Simulation summary

Crystal  Space group  Case  Theory  Remark  on-site IFC along the stiffest principal axis (rest of the lattice fixed) [eV/Å²]  on-site force constant along the intermediate principal axis (all other atoms fixed) [eV/Å²]  Lowest eigenvalue of the single-atom Hessian (all other atoms frozen) [eV/Å²]
3C-SiC  F-43m  P on Si's site next to a vacancy of Si, 3C polytype, charge 0, Cs symmetry, atom: the defect's P, with 4 C as neighbours  r2SCAN  the ground state's spin is unsure  31.8  29.9  26.3